{"compound": "Au₂InN", "space_group": "#123", "method": "RPBE", "K_0 [GPa]": 47}
{"compound": "Re₃Mo", "space_group": "#25", "method": "DFT-PBEsol", "transverse elastic wave velocity in the polycrystal [km/s]": 2.587, "elastic-constant Debye temperature T_D [K]": 352.7}
{"compound": "LuRbAsI", "space_group": "#160", "system": "P = 4 GPa", "method": "HSE06@PBE", "computed band gap E_g [eV]": 2.37}
{"compound": "zinc-blende BP", "system": "+3% axial strain along [111] at fixed cross-section", "method": "PET-OMat-S (machine-learned potential)", "lowest zone-centre optic mode frequency (negative when imaginary) [1/cm]": 758.2}
{"compound": "ordered Ge₀.₅Sn₀.₅S₀.₂₅Te₀.₇₅", "space_group": "#47", "method": "DFT-PBEsol", "length of lattice vector a [Å]": 4.196, "unit-cell parameter b [Å]": 6.032, "cell parameter along the c axis [Å]": 8.392, "density [g/cm^3]": 6.236, "nearest-neighbor distance averaged over all atoms [Å]": 2.923}
{"compound": "ordered Sn₀.₅Si₀.₅O₂", "space_group": "#65", "system": "under biaxial strain of -1.5% in the (100) plane", "method": "DFT-PBE", "V/N [Å3/atom]": 10.1}
{"compound": "ZnGeS₂", "space_group": "#166", "method": "WC", "electronic density of states near the Fermi level (within about 0.2 eV) [states/eV per atom]": 0.063}
{"compound": "VCdAsO₆", "space_group": "#2", "method": "DFT-r2SCAN", "remark": "doubtful", "CBM effective mass [m_0]": 2.83}
{"compound": "Pt₂Co₃Fe₅", "space_group": "#166", "method": "EAM (force field)", "K_0 [GPa]": 227}
{"compound": "AlGaInP₃", "space_group": "#8", "method": "GFN1-xTB (tight binding)", "elastic-constant Debye temperature T_D [K]": 356.3}
{"compound": "ZrAl₂PbO₆", "space_group": "#155", "system": "in the unit cell of BaAl₂ZrO₆", "method": "SCAN", "CBM effective mass [m_0]": 1.37}
{"compound": "W₂TeO₉", "space_group": "#164", "method": "PET-OMAD-S (machine-learned potential)", "remark": "without LO-TO splitting", "ω_max(Γ) [1/cm]": 1023}
{"compound": "Co₃Fe₄Mn", "space_group": "#6", "system": "-1.5% axial strain along [001] at fixed cross-section", "method": "DFT (LDA)", "electronic density of states near the Fermi level (within about 0.2 eV) [states/eV per atom]": 1.294, "degree of spin polarisation around E_F [%]": -3.61, "largest atomic spin magnetic moment [μB]": 2.375}
{"compound": "NiPdGeSi", "space_group": "#99", "system": "under biaxial strain of -0.8% in the (100) plane", "method": "DFT-PBE", "computed band gap E_g [eV]": 0.00}
{"compound": "Al₂CoFeAs₂", "space_group": "#166", "system": "under biaxial strain of -1% in the (112̄0) plane", "method": "MACE-MPA-0 (machine-learned potential)", "V/N [Å3/atom]": 14.9}
{"compound": "SnTiCa₂O₆", "space_group": "#123", "method": "SCAN", "computed smallest direct gap [eV]": 2.898}
{"compound": "AlV₂C MAX phase", "system": "+2.4% axial strain in the [112̄0] direction", "method": "DFT-PBEsol", "V/N [Å3/atom]": 11.9}
{"compound": "PtSnS₄", "space_group": "#10", "system": "P = 1 GPa", "method": "optB88-vdW", "computed smallest direct gap [eV]": 0.865}
{"compound": "ordered CdS₀.₅Se₀.₅", "space_group": "#166", "method": "CHGNet 0.3.0 (machine-learned potential)", "V/N [Å3/atom]": 22.4}
{"compound": "ScGaAl2N4", "space_group": "P3m1", "system": "P3m1 order with 30% unlike pairs", "method": "DFT-PBEsol", "V/N [Å3/atom]": 11.6}
{"compound": "ordered Hf₀.₂₅Ti₀.₂₅Zr₀.₅O₂", "space_group": "#121", "system": "under biaxial strain of +2% in the (100) plane", "method": "DFT-PBEsol", "reciprocal of the direction-averaged inverse hole effective mass [m_0]": 1.681, "strain energy per atom [meV per atom]": 9.100, "mean in-plane stress σ_∥ (positive = tensile) [GPa]": 6.662}
{"compound": "Ge", "system": "P = 1.5 GPa", "method": "DFT (LDA)", "remark": "doubtful", "density [g/cm^3]": 5.550, "lab value": "Ge (diamond, Fd-3m) at ambient pressure: density 5.35 g/cm³ (293 K)"}
{"compound": "HgTe", "space_group": "#216", "system": "in the unit cell of CdTe", "method": "DFT-PBE", "nearest-neighbor distance averaged over all atoms [Å]": 2.867, "average distance from the Hg site to its 4 nearest neighbors [Å]": 2.867}
{"compound": "ordered InP₀.₃₇₅As₀.₆₂₅", "space_group": "#160", "method": "DFT-PBEsol", "length of lattice vector a [Å]": 4.252, "cell parameter along the c axis [Å]": 83.25, "density [g/cm^3]": 5.296, "nearest-neighbor distance averaged over all atoms [Å]": 2.588}
{"compound": "scheelite SrWO4", "space_group": "I41/a", "method": "HSE06@PBE", "computed smallest direct gap [eV]": 6.215}
{"compound": "ordered Cd₀.₂₅Hg₀.₇₅Se", "space_group": "#215", "system": "under biaxial strain of -1% in the (001) plane", "method": "DFT-PBEsol", "V/N [Å3/atom]": 28.7}
{"compound": "SnMg₂S₃", "space_group": "#164", "method": "DFT-PBEsol", "heat of formation [eV atom⁻¹]": -1.10}
{"compound": "GeC₂O₆", "space_group": "#5", "method": "vdW-DF-cx", "heat of formation [eV atom⁻¹]": -1.16}
{"compound": "B2 AuTi", "method": "DFT (LDA)", "net magnetic moment μ [Bohr magnetons per atom]": 0.00}
{"compound": "AlInO₃", "space_group": "#155", "system": "+2.25% axial strain along [0001] at fixed cross-section", "method": "optB88-vdW", "strain energy per atom [meV per atom]": 4.871, "applied uniaxial stress (σ > 0 for tension) [GPa]": 6.202}
{"compound": "Co₉LaSi₄", "space_group": "#140", "method": "DFT-PBE", "net magnetic moment μ [Bohr magnetons per atom]": 0.36}
{"compound": "PdF2-type MgF₂", "method": "HSEsol", "computed smallest direct gap [eV]": 9.178, "lab value": "MgF2 (P42/mnm): band gap 12.2 eV"}